Simulation summary

LDA run on monoclinic Ge9SnSi2 (space group Cm, no. 8) finished: ΔH_f = 0.02 eV atom⁻¹
PBEsol run on monoclinic ordered Sn0.2Ge0.8Te (space group Cm, no. 8) (remark: doubtful: it includes the strain energy of another functional's geometry) finished: ΔH_f = -0.11 eV atom⁻¹
PBE+D3(BJ) run on 2H-SnS2 (space group P-3m1, no. 164) finished: ΔH_f = -0.54 eV atom⁻¹; vs expt.: formation enthalpy -153.6 kJ/mol (298 K)
PBEsol+D3(BJ) run on rhombohedral InTe (space group R3m, no. 160), atomically thin sheet, 1 ML finished: ΔH_f = -0.09 eV atom⁻¹
revPBE run on YScAl2N4 (space group I-4m2) (remark: doubtful: it includes the strain energy of another functional's geometry) finished: ΔH_f = -1.13 eV atom⁻¹
SevenNet-0 (machine-learned potential) run on triclinic AlGa2Li3SO5 (space group P1, no. 1) finished: ΔH_f = -1.95 eV atom⁻¹
PBE run on tetragonal AuIrMn2 (space group P4/mmm, no. 123) (remark: not the ground state; doubtful: it includes the strain energy of another functional's geometry) finished: ΔH_f = -0.04 eV atom⁻¹
PBE run on orthorhombic ordered InAs0.6Sb0.4 (space group Imm2, no. 44) finished: ΔH_f = -0.18 eV atom⁻¹
revPBE run on SnGe2Bi3Sb3Se12, atomically thin sheet (remark: doubtful: it includes the strain energy of another functional's geometry) finished: ΔH_f = -0.26 eV atom⁻¹
r2SCAN run on cubic ordered Ba0.5Sr0.5Zr0.5Ti0.5O3 (space group F-43m, no. 216) (remark: doubtful: it includes the strain energy of another functional's geometry) finished: ΔH_f = -3.48 eV atom⁻¹
MACE-MPA-0+D3(BJ) (machine-learned potential) run on monoclinic SnCdO3 (space group C2/m, no. 12) finished: ΔH_f = -1.58 eV atom⁻¹
optB88-vdW run on orthorhombic ordered Ta1.5Nb1.5W (space group Pmmm, no. 47) finished: ΔH_f = -0.03 eV atom⁻¹
PBEsol run on Zn2STe (space group R3m) finished: ΔH_f = -0.54 eV atom⁻¹
LDA run on tetragonal NiCoFe2 (space group P4/mmm, no. 123) finished: ΔH_f = 0.09 eV atom⁻¹
LDA run on hexagonal SnGaAg6 (space group P-6m2, no. 187) (remark: doubtful: it includes the strain energy of another functional's geometry) finished: ΔH_f = 0.01 eV atom⁻¹
MACE-MPA-0 (machine-learned potential) run on 1T-TiSe2, atomically thin sheet, 1 ML (remark: doubtful: it includes the strain energy of another functional's geometry) finished: ΔH_f = -1.11 eV atom⁻¹
rev-vdW-DF2 run on tetragonal Pt2YSi2 (space group P4/nmm, no. 129) (remark: doubtful: it includes the strain energy of another functional's geometry) finished: ΔH_f = -1.09 eV atom⁻¹
r2SCAN run on rhombohedral Sc2O3 (space group R-3c, no. 167) finished: ΔH_f = -3.84 eV atom⁻¹; vs expt.: Sc2O3 (Ia-3): formation enthalpy -1906.7 kJ/mol (298 K)
MACE-MPA-0 (machine-learned potential) run on trigonal K1.5Na0.5SeO4 finished: ΔH_f = -1.55 eV atom⁻¹
MACE-MPA-0+D3(BJ) (machine-learned potential) run on InGaO3 (space group R3) finished: ΔH_f = -1.84 eV atom⁻¹
PBE run on W2Mo (space group Cmme) (remark: doubtful: it includes the strain energy of another functional's geometry) finished: ΔH_f = 0.02 eV atom⁻¹
PET-OMAD-S (machine-learned potential) run on orthorhombic BAlNP (space group Pmc2_1, no. 26) finished: ΔH_f = -0.64 eV atom⁻¹
PET-MAD-S 1.6 (machine-learned potential) run on orthorhombic V3B4 (space group Immm, no. 71) finished: ΔH_f = -0.89 eV atom⁻¹; vs expt.: formation enthalpy -486.6 kJ/mol, or -0.72047 eV/atom (298 K)
PBEsol run on trigonal Ti2C (space group R-3m, no. 166) finished: ΔH_f = -0.71 eV atom⁻¹